## tetragonal CrPt4Au3 [I4/mmm, no. 139]
r2SCAN meta-GGA results
volume: 16 Å³ per atom

## orthorhombic ordered Ba1.5Sr0.5GeO4 [Amm2, no. 38], +3% shear strain between [100] and [010]
r2SCAN meta-GGA results
calculated smallest direct gap: 3.239 eV

## ZrTaSe4 [P-3m1]
rev-vdW-DF2 results
density of states within about 0.2 eV of the Fermi level: 0.448 states/eV per atom

## orthorhombic ZrTaN2 [Pmma, no. 51]
HSE06 hybrid DFT results
formation energy: -1.4 eV per atom

## monoclinic Co6Mn5Fe [C2/m, no. 12]
MEAM (force field) results
lowest optical phonon at the zone centre (negative if imaginary): 99.22 cm⁻¹

## hexagonal VSe [P6_3/mmc, no. 194], +1.2% biaxial strain in the (10-10) plane
HSE06 hybrid DFT results
remark: not the ground state
calculated band gap: 1.3 eV

## orthorhombic Sn2BiSbTe5 [Cmc2_1, no. 36]
SCAN results
remark: doubtful: it includes the strain energy of another functional's geometry
formation energy: -0.1 eV per atom

## wurtzite HgS
HSE06+D3(BJ) results
formation energy: -0.3 eV per atom
experiment: HgS (phase not stated): formation enthalpy = -13.9 kcal/mol (298 K)

## rhombohedral HgInPS [R3m, no. 160]
r2SCAN meta-GGA results
bulk modulus: 62 GPa

## cubic ScOs2 [Fd-3m, no. 227]
DFT-LDA results
volume: 16 Å³ per atom

## tetragonal CaLaRu4Ge4 [P4/mmm, no. 123]
HSE06 hybrid DFT results
formation energy: -0.7 eV per atom

## hexagonal ordered Hf2Sc0.5Ga0.5N [P-6m2, no. 187], +2% uniaxial strain along [1-100], other dimensions held
r2SCAN meta-GGA results
mean distance to the nearest neighbour: 2.441 Å
shortest distance from Hf to its first shell of neighbours: 2.221 Å
longest distance from Hf to its first shell of neighbours: 2.304 Å

## tetragonal AgBGeSe4 [I-4, no. 82]
vdW-DF2 results
median energy of the optical transitions: 2.903 eV

## rhombohedral CdIrF6 [R-3, no. 148]
r²SCAN+D3(BJ) results
largest spin moment on one atom: 0.602 μB

## hexagonal GdH3 [P6_3/mmc, no. 194], +1% biaxial strain in the (0001) plane
HSE06 hybrid DFT results
density of states within about 0.2 eV of the Fermi level: 0.015 states/eV per atom
largest spin moment on one atom: 6.865 μB

## cubic CaFe3O4 [Pm-3m, no. 221], spins up-up-down
HSE06 hybrid DFT results
remark: doubtful
calculated band gap: 1.6 eV

## tetragonal WFe2Ni [P4/mmm, no. 123]
MACE-MPA-0 (machine-learned potential) results
volume: 12 Å³ per atom

## tetragonal ordered LiMg0.5Hg0.5F3 [P4/mmm, no. 123]
PET-MAD-S 1.6+D3(BJ) (machine-learned potential) results
volume: 15 Å³ per atom

## trigonal SnPt3S4Se4 [P3m1, no. 156], at 1 GPa
rev-vdW-DF2 results
calculated band gap: 0.0 eV

## orthorhombic MgIrRuNiC [Pmmm, no. 47]
DFT (PBEsol) results
volume: 12 Å³ per atom

## hexagonal LiO [P6_3/mmc, no. 194], started as wurtzite
TM results
remark: doubtful
mean Fermi velocity: 1.845 10⁵ m/s

## tetragonal ordered Mg0.5Hg0.25Zn0.25S [I-42m, no. 121], +0.75% shear strain between [100] and [001]
HSE06 hybrid DFT results
calculated smallest direct gap: 2.811 eV
hole mass (harmonic mean over directions): 0.510 m_e
energy relative to the unstrained cell: 0.130 meV/atom
shear stress: 0.244 GPa

## trigonal ordered Ga1.5Al1.5P2N [P3m1, no. 156]
HSE06 hybrid DFT results
calculated smallest direct gap: 0.632 eV

## Hf3NiC [Cmcm]
DFT (PBEsol) results
density of states within about 0.2 eV of the Fermi level: 0.649 states/eV per atom
shear modulus (Hill average): 88.78 GPa
Young's modulus (Hill average): 226.7 GPa
Poisson's ratio (Hill average): 0.277
longitudinal speed of sound in a polycrystal: 4.732 km/s
transverse speed of sound in a polycrystal: 2.628 km/s

## Ni3Pd [I4/mmm]
MACE-MPA-0 (machine-learned potential) results
elastic constant C44: 116.2 GPa
Poisson's ratio (Hill average): 0.307
longitudinal speed of sound in a polycrystal: 5.636 km/s
transverse speed of sound in a polycrystal: 2.973 km/s
elastic Debye temperature: 430.8 K

## orthorhombic Ag2Te [Cmcm, no. 63]
DFT-LDA results
remark: doubtful: it relaxed to a cell whose proportions differ from the given one's by over 8%
shear modulus (Hill average): 13.63 GPa
Young's modulus (Hill average): 36.94 GPa
Poisson's ratio (Hill average): 0.355
longitudinal speed of sound in a polycrystal: 2.744 km/s
transverse speed of sound in a polycrystal: 1.300 km/s
elastic Debye temperature: 151.9 K
experiment: Ag2Te (α, monoclinic, P21/c): Debye temperature = 150 K (80 K)

## monoclinic LuScTl2Se4 [P2/m, no. 10]
TASK results
calculated smallest direct gap: 1.687 eV

## triclinic AgAu3O4 [P-1, no. 2], P-1 order with 57% unlike pairs
r2SCAN meta-GGA results
volume: 16 Å³ per atom

## hexagonal NbMo2Ru3 [P-6m2, no. 187]
SCAN results
density of states within about 0.2 eV of the Fermi level: 0.923 states/eV per atom

## hexagonal NbPtIn [P-62m, no. 189]
DFT (PBEsol) results
formation energy: -0.3 eV per atom

## monoclinic C8H2I4O4 [C2/m, no. 12]
rVV10 results
bulk modulus: 14 GPa

## triclinic ordered Hf2.5Zr0.5Se4 [P1, no. 1], +1% uniaxial strain along [001], other dimensions held
r2SCAN meta-GGA results
density of states within about 0.4 eV of the Fermi level: 0.458 states/eV per atom
energy relative to the unstrained cell: 1.076 meV/atom
uniaxial stress, positive in tension: 1.583 GPa